Computed values

We ran r2SCAN on the (001) Na₂CaSnS₄ surface in I4̄ and found that its surface energy γ is 0.49 J m-2.